Computed values

Task: estimate the PBEsol result for ordered In0.5Ga0.25Al0.25Sb in P-4m2, tetragonal ((001) biaxial strain, ε∥ = +2.4%, ε⊥ = 0).
Answer: average distance from each atom to its closest neighbor 2.755 Å, minimum first-shell distance around In 2.842 Å and maximum first-shell bond length around indium 2.846 Å

Q: What does vdW-DF-cx give for LaYAl2O6 in R32, rhombohedral?
A: The theoretical E_gap is 4.44 eV.

Q: What does PBE give for PdNi3Si4 in Pm (+1% uniaxial strain along [100])?
A: The volume is 13.0 Å^3/atom.

Q: What does PBE give for Na4Cd2CS2 in P4/mmm, tetragonal (cell parameters taken from Na4Mg2CS2)?
A: The D(E) averaged from about 0.2 eV below to about 0.2 eV above EF is 0.387 states/eV per atom, the elastic stiffness c11 is 69.87 GPa, the elastic stiffness c12 is 44.55 GPa, the elastic stiffness c13 is 10.63 GPa, the elastic stiffness c33 is 42.74 GPa and the elastic stiffness c44 is 10.80 GPa.

Q: What does PBEsol give for HfO2 in Pbcn (remark: doubtful)?
A: The directional harmonic mean hole mass ⟨1/mh*⟩⁻¹ is 2.936 m0.

Q: What does PBE give for NbW in Pm-3m (remark: doubtful: it includes the strain energy of another functional's geometry)?
A: The energy relative to the Cmmm phase is 5.16 meV per atom.

Task: estimate the PET-OMAD-S+D3(BJ) (machine-learned potential) result for MgZn4S5 in R3m (+2% biaxial strain in the (0001) plane).
Answer: volume 19.8 Å^3/atom

Task: estimate the PBE result for ordered InSb0.6As0.4 in I-4m2, tetragonal (under biaxial strain of -1.5% in the (001) plane) (remark: doubtful).
Answer: E(ε) − E(0) 2.876 meV per atom

Q: What does LDA give for CsGeCl3 in R3m, rhombohedral?
A: The volume is 27.4 Å^3/atom.

Task: estimate the PBEsol result for an ultrathin sheet of PbSe (uniaxial ΔL/L0 = +1% along the in-plane direction orthogonal to a shortest lattice vector).
Answer: average distance from each atom to its closest neighbor 2.793 Å, thickness excluding van der Waals radii 2.851 Å, minimum first-shell distance around Se 2.793 Å, maximum first-shell bond length around selenium 3.065 Å and in-plane lateral strain -0.584 %

Q: What does LAK give for an ultrathin sheet of GeTe?
A: The electron affinity is 3.32 eV.

Task: estimate the r2SCAN result for Ba2FeNbO6 in I4/mmm, tetragonal (remark: doubtful: it includes the strain energy of another functional's geometry).
Answer: energy relative to the P4/mmm ordering with 33% unlike pairs -40.16 meV per atom

Task: estimate the PET-OMat-S (machine-learned potential) result for Nb2Cr2CN in P4mm, tetragonal.
Answer: arithmetic mean of the Voigt and Reuss shear moduli 135.9 GPa, Young's modulus (Voigt–Reuss–Hill average) 345.6 GPa, elastic stiffness c11 405.4 GPa, elastic stiffness c12 210.9 GPa, elastic stiffness c13 145.1 GPa and elastic stiffness c33 458.4 GPa

Task: estimate the rigid-ion Morse (force field) result for MgZn3O4 in P3m1 (-0.5% biaxial strain in the (0001) plane).
Answer: volume 11.7 Å^3/atom

Q: What does SevenNet-l3i5 (machine-learned potential) give for FeCo2Pt in Cm, monoclinic (-0.75% strain applied along the [001] axis)?
A: The E(ε) − E(0) is 0.631 meV per atom and the stress along the uniaxial loading direction (positive for tension) is -2.189 GPa.

Q: What does PBE give for CaS in P63/mmc?
A: The ρ_calc is 2.118 g/cm^3, the average distance from each atom to its closest neighbor is 2.776 Å, the a-axis length is 4.809 Å, the lattice parameter c is 5.648 Å and the smallest separation between any calcium atom and another atom is 2.776 Å.
In experiments on CaS (oldhamite, Fm-3m), the density is 2.589 g/cm³ (calculated from X-ray cell).

Task: estimate the PBE result for La2ScLuO6 in P3m1, trigonal.
Answer: electron effective mass m* 1.34 m0

Task: estimate the PBE result for TaW2 in Fmmm (+0.75% biaxial strain in the (001) plane).
Answer: frequency of the lowest Γ-point optical mode (negative values denote imaginary frequencies) 117.9 cm-1

Task: estimate the PBEsol result for Cs2Au2Zr2PN3 in Fmm2, orthorhombic.
Answer: formation energy from the elements -0.55 eV atom⁻¹

Q: What does vdW-DF-cx give for NbWMo2S8 in Cm, monoclinic (at 6 GPa) (remark: doubtful)?
A: The D(E) averaged from about 0.4 eV below to about 0.4 eV above EF is 0.234 states/eV per atom.

Task: estimate the SevenNet-l3i5+D3(BJ) (machine-learned potential) result for Sn2ZnO3 in Cmm2, orthorhombic.
Answer: bulk modulus B0 30 GPa

Task: estimate the TPSS result for Sr3Zr2SnO9 in P4/mmm, tetragonal (cell parameters taken from Sr3Ti2SnO9).
Answer: electron effective mass m* 0.49 m0

Task: estimate the PBEsol result for Al3SbAs2 in P3m1, trigonal.
Answer: elastic stiffness c13 34.50 GPa, elastic stiffness c33 126.9 GPa, elastic stiffness c44 30.39 GPa, VRH Poisson's ratio 0.270, calculated Vickers hardness (empirical relation) 5.256 GPa and polycrystalline longitudinal sound velocity 5.321 km/s

Task: estimate the SevenNet-0 (machine-learned potential) result for Ba3Ca3InBiO2 in P-4m2.
Answer: volume 28.9 Å^3/atom

Q: What does HSE06@PBE give for GeBi3SbS7 in P3m1, trigonal ((0001) biaxial strain, ε∥ = -3%, ε⊥ = 0)?
A: The theoretical E_gap is 0.80 eV.

Q: What does HSE06@PBE give for ordered GaP0.4As0.2Sb0.4 in Cm, monoclinic (-4.5% strain applied along the [001] axis)?
A: The theoretical E_gap is 0.74 eV.

Task: estimate the PBEsol result for w-AlN.
Answer: frequency of the lowest Γ-point optical mode (negative values denote imaginary frequencies) 234.4 cm-1, average ε∞ 4.580, long-wavelength index of refraction (isotropic average) 2.140 and birefringence n∥ − n⊥ relative to the optic axis 0.053
In experiments on it, the electronic permittivity is 4.6 and the refractive index is 2.15 (infrared).

Q: What does r2SCAN give for ordered Na0.8Li0.2Br in I4/mmm, tetragonal (-1% strain applied along the [001] axis)?
A: The E(ε) − E(0) is 0.365 meV per atom and the stress along the uniaxial loading direction (positive for tension) is -0.468 GPa.

Q: What does PBE give for MoCoSi in P-62m, hexagonal?
A: The D(E) averaged from about 0.2 eV below to about 0.2 eV above EF is 1.116 states/eV per atom.

Task: estimate the GW (G0W0@PBE) result for 3C-SiC in F-43m, cubic.
Answer: theoretical minimum direct energy gap 5.571 eV
In experiments on it, the smallest direct gap is 6.0 eV (cubic, 300 K).

Task: estimate the PET-OMat-S (machine-learned potential) result for CSi5 in I-4m2, tetragonal.
Answer: frequency of the lowest Γ-point optical mode (negative values denote imaginary frequencies) 136.6 cm-1

Task: estimate the MACE-MPA-0 (machine-learned potential) result for Lu2PN in P4/mmm, tetragonal.
Answer: elastic stiffness c44 80.46 GPa, VRH Poisson's ratio 0.228, polycrystalline longitudinal sound velocity 5.226 km/s, polycrystalline transverse sound velocity 3.100 km/s and Debye temperature from elastic wave velocities 393.4 K